Task: estimate the PBEsol result for trigonal SrGaSnH (space group P3m1).
Answer: theoretical width of the largest electronic gap close to EF 0.373 eV and theoretical E_LUMO − E_HOMO 0.373 eV

Task: estimate the PBEsol result for a thin (110)-oriented layer of TaNb3 (about 12 Å thick, with gold in place of the outermost niobium).
Answer: theoretical Eg 0.00 eV

Q: What does LDA give for the (0001) surface of corundum-type In2O3 (4.9 Å thin film)?
A: The conduction band minimum below the vacuum level is 4.68 eV.
Experiment gives In2O3 (Ia-3) an electron affinity of 4.5 eV.

Task: estimate the PBE result for a substitutional Mn impurity at the Ni site in CuAl2-type Ta2Ni (space group I4/mcm) (1 out of 8).
Answer: near-Fermi-level density of states (DOS, window half-width ≈ 0.4 eV) 0.923 states/eV per atom